Calculated properties

| formula | functional | remark | result |
|---|---|---|---|
| amorphous 96.9SiO2-3.1Y2O3 (mol%) | r²SCAN with HSE06's shift | a learned potential made the glass | computed Tauc gap 6.844 eV; refractive index at 633 nm 1.500 |
| amorphous 63SiO2-37CaO (mol%) | r²SCAN with HSE06's shift | a learned potential made the glass | computed Tauc gap 6.543 eV; refractive index at 633 nm 1.599 |
| amorphous 37GeO2-36TiO2-27SiO2 (mol%) | r²SCAN with HSE06's shift | a learned potential made the glass | computed Tauc gap 4.644 eV; refractive index at 633 nm 1.831 |
| amorphous As24Se76 | r²SCAN with HSE06's shift | a learned potential made the glass; this method failed a lab check: Tauc gap, between like materials | computed Tauc gap 1.500 eV |
| amorphous Si10Ge7Se83 | r²SCAN with HSE06's shift | a learned potential made the glass; this method failed a lab check: Tauc gap, between like materials | computed Tauc gap 1.726 eV |
| amorphous 65SnO2-23ZnO-12SiO2 (mol%) | r²SCAN with HSE06's shift | a learned potential made the glass | computed Tauc gap 2.445 eV; refractive index at 633 nm 2.004 |
| amorphous 45.5Al2O3-48.5SiO2-6.1Y2O3 (mol%) | r²SCAN with HSE06's shift | a learned potential made the glass | computed Tauc gap 6.221 eV; refractive index at 633 nm 1.642 |
| amorphous As15Se85 | r²SCAN with HSE06's shift | a learned potential made the glass; this method failed a lab check: Tauc gap, between like materials | computed Tauc gap 1.420 eV |
| amorphous Ge24Se56S20 | r²SCAN with HSE06's shift | a learned potential made the glass; this method failed a lab check: Tauc gap, between like materials | computed Tauc gap 1.932 eV |
| amorphous 14.3Al2O3-18.3PbO-8SiO2-59.4TeO2 (mol%) | r²SCAN with HSE06's shift | a learned potential made the glass | computed Tauc gap 3.703 eV; refractive index at 633 nm 2.023 |
| amorphous 44.9Al2O3-31.5SiO2-12.6B2O3-11SrO (mol%) | r²SCAN with HSE06's shift | a learned potential made the glass | computed Tauc gap 6.216 eV; refractive index at 633 nm 1.616 |
| amorphous Si94Zr6 oxynitride with 28% N | r²SCAN with HSE06's shift | a learned potential made the glass | computed Tauc gap 4.818 eV; refractive index at 633 nm 1.669 |